First-principles data

crystal & system & method & remark & result \\
\hline
Hf$_{0.5}$Zr$_{0.5}$O$_{2}$:Sr (Pca2₁, 3.12% cation-site substitution, 1.56% of O sites vacant for charge balance) & +3% biaxially strained (111) film, disorder represented by a single Zr$_{16}$Hf$_{15}$SrO$_{63}$ SQS, concerted polarization flip via Pbcm as the oxygens pass between cations from one side of their plane to the other & LDA & not checked against measurements & switching barrier 161.5 meV per formula unit; energy of the reversed state relative to the start, with the dopants left in place -0.7 meV per formula unit; spontaneous polarization (half the charge switched along c) 72.0 μC/cm² \\
Hf$_{0.5}$Zr$_{0.5}$O$_{2}$:Er (Pca2₁, 6.25% cation-site substitution, 1.56% of O sites vacant for charge balance) & (111) film, in-plane biaxial strain 0%, a single quasi-random Hf$_{15}$Zr$_{15}$Er$_{2}$O$_{63}$ configuration, best (lowest) unconstrained path found for reversing P in 32 f.u. & HSE06 on r2SCAN+rVV10 geometries & not checked against measurements & switching barrier 41.4 meV per formula unit \\
titanium-doped Hf$_{0.75}$Zr$_{0.25}$O$_{2}$ in the polar Pca2_1 phase, Ti on 6.25% of cation sites & σ = 0, one Hf$_{23}$Zr$_{7}$Ti$_{2}$O$_{64}$ SQS supercell, coherent polarization reversal with polar/spacer layer exchange & PBEsol & not checked against measurements; another path to the same state is lower & switching barrier 72.2 meV per formula unit \\
wurtzite AlN with Be on 25% of the cation sites and Si on 25% of the cation sites & stress-free, one quasi-random Al24Be12Si12N48 cell, uniform polarization reversal through the layered hexagonal structure & r2SCAN & not checked against measurements & switching barrier 372.5 meV per formula unit; energy of the reversed state relative to the start, with the dopants left in place 1.0 meV per formula unit; spontaneous polarization (half the charge switched along c) 146.8 μC/cm² \\
wurtzite Al$_{0.75}$Sc$_{0.25}$N:Si with 6.25% cation-site substitution and 2.08% of cation sites vacant for charge compensation & (0001) layer under equibiaxial strain of -1%, one Al$_{32}$Sc$_{12}$Si$_{3}$N$_{48}$ special quasi-random cell, domain-wall-free polarity inversion through the h-BN-like layered structure & r2SCAN+rVV10 & not checked against measurements & switching barrier 349.7 meV per formula unit; energy of the reversed state relative to the start, with the dopants left in place -1.4 meV per formula unit; spontaneous polarization (half the charge switched along c) 122.1 μC/cm² \\
wurtzite GaN alloyed with Li and Ta at 12.5% and 12.5% of the cation sites, respectively & σ = 0, Ga$_{36}$Li$_{6}$Ta$_{6}$N$_{48}$ SQS (one configuration), lowest path found for P reversal of 48 f.u., no constraint on the path & PBEsol & not checked against measurements & switching barrier 60.5 meV per formula unit \\
polar orthorhombic (Pca21) Hf0.5Zr0.5O2 with Sc on 12.5% of the cation sites and compensating vacancies on 3.12% of the O sites & (111) film at +2% biaxial strain, one quasi-random Hf14Zr14Sc4O62 cell, lowest unconstrained path found for polarization reversal in 32 formula units & r2SCAN+rVV10 & not checked against measurements; the polar phase is strongly distorted & switching barrier 7.8 meV per formula unit \\
wurtzite GaN with Mg on 8.33% of the cation sites and Ti on 8.33% of the cation sites & (0001) film at +2% biaxial strain, one quasi-random Ga40Mg4Ti4N48 cell, uniform polarization reversal through the layered hexagonal structure & PBEsol & not checked against measurements & switching barrier 335.9 meV per formula unit; energy of the reversed state relative to the start, with the dopants left in place 2.7 meV per formula unit; spontaneous polarization (half the charge switched along c) 122.7 μC/cm² \\